Computed values

r2SCAN+rVV10 gives GeCl<sub>4</sub>/Ge(100)-p(2×2), clean surface with buckled dimers (molecularly adsorbed at 0.78 per nm²) (remark: at best metastable, as a reacted form is lower in r2SCAN+rVV10) a total Bader charge summed over the adsorbate atoms, net of nuclear charge of -0.04 e and a vacuum-level change caused by the adsorbate of -0.20 eV.